| Compound | Space group | Method | Remark | Largest atomic moment [μB] | Magnetisation [T] | Size of the spin polarisation at Fermi level [%] | Lead of parallel spins over the best other order [meV per magnetic atom] |
|---|---|---|---|---|---|---|---|
| Sm2Co2Ga | Immm, no. 71 | r2SCAN | 4f moments left out | 1.54 | 0.29 | 6 | 35 |